Compound	Symmetry	Case	Method	Remark	Result
hexagonal LuNiZn4 intermetallic	No. 187	-	AM05	-	density of states within about 0.2 eV of the Fermi level 0.492 states/eV per atom
tetragonal barium lanthanum oxide (Ba3LaO4)	No. 139	-	DFT-PBEsol	-	density of states within about 0.2 eV of the Fermi level 0.231 states/eV per atom; shear modulus (Hill average) 40.70 GPa; Young's modulus (Hill average) 105.9 GPa; elastic constant C11 155.0 GPa; elastic constant C12 58.24 GPa; elastic constant C13 56.46 GPa
ε-elemental iron	-	under +1.5% shear between [0001] and [1-100]	LDA (VWN)	-	density of states within about 0.2 eV of the Fermi level 1.194 states/eV per atom; mean Fermi velocity 3.768 10⁵ m/s
Sc3Ni2Zn	P4/mmm	+2.4% biaxial strain in the (100) plane	AM05	-	density of states within about 0.2 eV of the Fermi level 0.740 states/eV per atom; energy relative to the unstrained cell 9.023 meV/atom; mean in-plane stress, positive in tension 3.567 GPa
tetragonal platinum telluride (PtTe)	No. 131	-	DFT (r2SCAN)	-	density of states within about 0.2 eV of the Fermi level 0.092 states/eV per atom
ZrAl2Si	I-4m2	-	hybrid DFT (HSE06)	-	density of states within about 0.2 eV of the Fermi level 0.166 states/eV per atom; mean Fermi velocity 4.616 10⁵ m/s
orthorhombic lanthanum gold silicide (La2Au3Si)	No. 25	-	rMS-RPBEl	-	density of states within about 0.2 eV of the Fermi level 0.626 states/eV per atom
cubic Cu3AsS4	No. 215	under uniaxial strain of -2% in the [110] direction	LAK	-	density of states within about 0.2 eV of the Fermi level 0.250 states/eV per atom
tetragonal barium ruthenium silver carbide (Ba2RuAgC)	No. 123	-	hybrid DFT (HSE06)	doubtful	density of states within about 0.2 eV of the Fermi level 0.322 states/eV per atom
cubic Ir2CuSn intermetallic	No. 225	-	hybrid DFT (HSE06)	-	density of states within about 0.2 eV of the Fermi level 0.230 states/eV per atom; mean Fermi velocity 10.05 10⁵ m/s; shear modulus (Hill average) 87.72 GPa; Young's modulus (Hill average) 234.1 GPa; elastic constant C11 306.4 GPa; elastic constant C12 200.1 GPa
rhombohedral AlGeTe2	No. 166	-	vdW-DF	-	density of states within about 0.2 eV of the Fermi level 0.413 states/eV per atom; mean Fermi velocity 7.042 10⁵ m/s
ScAgSn2	P4/mmm	-	DFT-PBEsol	-	density of states within about 0.2 eV of the Fermi level 0.482 states/eV per atom; shear modulus (Hill average) 23.15 GPa; Young's modulus (Hill average) 63.41 GPa; elastic constant C11 101.7 GPa; elastic constant C12 80.53 GPa; elastic constant C13 59.05 GPa
Sr2CdAu	Amm2	on the lattice of Sr2MgAu	DFT (r2SCAN)	-	density of states within about 0.2 eV of the Fermi level 0.679 states/eV per atom; mean Fermi velocity 4.372 10⁵ m/s; Drude plasma energy (mean over directions) 3.750 eV; resistivity times mean free path, ρλ (mean over directions) 19.82 10⁻¹⁶ Ω m²
SnTe	P3m1	-	LAK	-	density of states within about 0.2 eV of the Fermi level 0.098 states/eV per atom
tetragonal Ba2Sr2Pd intermetallic	No. 123	-	DFT-PBEsol	-	density of states within about 0.2 eV of the Fermi level 0.804 states/eV per atom; shear modulus (Hill average) 10.39 GPa; Young's modulus (Hill average) 26.34 GPa; elastic constant C11 34.48 GPa; elastic constant C12 11.00 GPa; elastic constant C13 10.59 GPa
NbNi3	Pmmn	-	BLYP	-	density of states within about 0.2 eV of the Fermi level 0.695 states/eV per atom
AuInSn	F-43m	-	hybrid DFT (HSE06)	-	density of states within about 0.2 eV of the Fermi level 0.271 states/eV per atom; mean Fermi velocity 13.16 10⁵ m/s
orthorhombic zirconium molybdenum nickel silicide (ZrMoNiSi3)	No. 38	in the ZrHfNiSi3 lattice	r2SCAN+rVV10	-	density of states within about 0.2 eV of the Fermi level 0.496 states/eV per atom
rhombohedral Mo2GeSn	No. 166	-	HISS	-	density of states within about 0.2 eV of the Fermi level 0.614 states/eV per atom
hexagonal HfPtNiGa intermetallic	No. 187	-	DFT (LDA)	-	density of states within about 0.2 eV of the Fermi level 0.521 states/eV per atom
orthorhombic tin lead silicide (Sn2Pb3Si3)	No. 35	-1% biaxial strain parallel to (001)	vdW-DF-cx	-	density of states within about 0.2 eV of the Fermi level 0.193 states/eV per atom; energy relative to the unstrained cell 1.140 meV/atom; mean in-plane stress, positive in tension -0.563 GPa
tetragonal BeCu2 intermetallic	No. 139	in the BeAu2 lattice	DFT (r2SCAN)	-	density of states within about 0.2 eV of the Fermi level 0.319 states/eV per atom; mean Fermi velocity 9.057 10⁵ m/s; Drude plasma energy (mean over directions) 7.605 eV; Drude plasma energy (in the basal plane) 7.622 eV; Drude plasma energy (along c) 7.570 eV; resistivity times mean free path, ρλ (mean over directions) 8.657 10⁻¹⁶ Ω m²
cubic MnCoNiMg intermetallic	No. 216	-	LDA+SOC	-	density of states within about 0.2 eV of the Fermi level 0.608 states/eV per atom; largest spin moment on one atom 2.829 μB; largest orbital moment on one atom, in size 0.026 μB
orthorhombic Ga2NSb	No. 26	pressure: 6 GPa	DFT (r2SCAN)	-	density of states within about 0.2 eV of the Fermi level 0.164 states/eV per atom